Calculated properties

Q: What does r2SCAN+rVV10//rev-vdW-DF2 give for RuO₄ on Ru(0001) with 5.9 preadsorbed NH per nm² (1.02 nm² surface supercell) (remark: the same calculation in rev-vdW-DF2 missed its lab check on clean surfaces; an adsorbed state may be short-lived; it may split as it lands; a ligand has nearly left the adsorbed molecule)?
A: The change in adsorption energy from the clean surface (positive if weaker) is 0.68 eV.

Task: estimate the RPBE//rev-vdW-DF2 result for MoO2Br2 adsorbed on Mo(110) precovered with 23.2 B per nm² (1.12 nm² cell) (remark: the same calculation in rev-vdW-DF2 missed its lab check on clean surfaces; it may split as it lands; it binds differently on the clean surface).
Answer: change in adsorption energy from the clean surface (positive if weaker) 3.60 eV